Calculated properties

1. RaMoF6 (radium molybdenum fluoride) [R-3m], Cl(F), 1 in 18: DFT-r2SCAN net spin magnetisation per cell 6 μ_B, maximum spin magnetic moment on a single atom 1.249 μ_B
2. Cs3 F7 Ge1 [P4/mbm], K(Cs) (10-fold site), 16.7% K: DFT-HSE06 unit cell dimension a 8.444 Å, unit-cell edge length c 6.155 Å, average bond length at the dopant site (10 nearest neighbors) 3.030 Å, lattice volume change on a per-atom basis -3.607 %